First-principles data

Calculations on Ca2TiRh4As3 (space group P-4m2) with r2SCAN yield a mean ε2 over 800–2500 nm (interband only, no Drude term) of 25.
Calculations on monoclinic La4PtPSe2 (space group P2/m, #10) with r2SCAN+rVV10 yield a shear modulus of 29.2 GPa, a Young modulus of 77.1 GPa, a Poisson ratio (ν) of 0.32, a mass density of 6.96 g/cm3, a bulk modulus −V(∂P/∂V) of 70.1 GPa and an A^U of 0.42.
Calculations on Rb3ZrSb2Te6 (space group C2/m) with r2SCAN+rVV10 yield a mean atomic volume of 36 Å^3/atom.
Calculations on rhombohedral LaPtCu2 (space group R3m, #160) with r2SCAN yield a Fermi-level density of states g(EF) in the presence of SOC of 0.42 per eV per atom and a spin-orbit-corrected cohesive energy E_coh of 4.72 eV per atom.
Calculations on C4H12F6N10Si (space group P-1) with r2SCAN+rVV10 yield a closest N–H contact distance of 1.01 Å, a closest C–N contact distance of 1.31 Å, a closest Si–F contact distance of 1.68 Å and a closest H–F contact distance of 1.70 Å.
With r2SCAN, we obtain for tetragonal La5PdZn4 (space group P4/mmm, #123) a Re εr at 633 nm wavelength of -3.6 and an imaginary part of the dielectric function at 633 nm of 19.
With HSE06, we obtain for orthorhombic KTl2VCl5 (space group Immm, #71) a calculated Eg^dir of 3.44 eV and a calculated electronic band gap Eg with SOC included of 3.17 eV.
With r2SCAN, we obtain for triclinic K2In2B2P4O16(OH)2 (space group P-1, #2) a mean atomic volume of 12 Å^3/atom.
Calculations on rhombohedral RbNdIn2I6 (space group R3, #146) with r2SCAN+rVV10 yield a valence-band separation Ev1 − Ev2 of 0.78 eV.
Calculations on orthorhombic NiIr2Se5 (space group Cmcm, #63) with r2SCAN+rVV10 yield a plasma frequency of 1.31 eV, a vF,rms of 1.73 ×10⁵ m/s, a product of resistivity and mean free path of 55.7 ×10⁻¹⁶ Ω m², a min. plasma freq. of 0.47 eV, a ħω_p (max) of 1.87 eV and a resistivity × MFP along the best axis of 27.5 ×10⁻¹⁶ Ω m².
Calculations on monoclinic BaMg9Ag3 (space group C2/m, #12) with r2SCAN yield a reflectance at a wavelength of 450 nm of 73 %, a reflectance at a wavelength of 550 nm of 75 %, a reflectance at a wavelength of 633 nm of 75 % and a reflectance at a wavelength of 650 nm of 75 %.
Calculations on orthorhombic TiTa2Si (space group Cmcm, #63) with r2SCAN yield a number of 3d electrons per titanium atom in filled states of 2.8, a normalized first moment of the occupied Ti 3d projected density of states about EF of -1.36 eV, a number of 5d electrons per tantalum atom in filled states of 4.1, a normalized first moment of the occupied Ta 5d projected density of states about EF of -2.05 eV, a number of 3p electrons per silicon atom in filled states of 3.1 and a normalized first moment of the occupied Si 3p projected density of states about EF of -3.48 eV.